* 4H-SiC, Mn incorporated on the Si sublattice, 4H polytype, charge -2, spin 5/2, on the hexagonal site of Si, about C3v symmetry, nucleus: Si with 4 C at 1.82 to 1.90 Å, 3.08 Å from the atom with the most spin, mean of 3 alike: HSE06 hybrid DFT local spin population from Voronoi analysis 0.019 electrons, s contribution to the site's PAW-sphere spin magnetisation 0.003 electrons, p-orbital spin population in the atom's PAW sphere 0.005 electrons, d contribution to the site's PAW-sphere spin magnetisation 0.003 electrons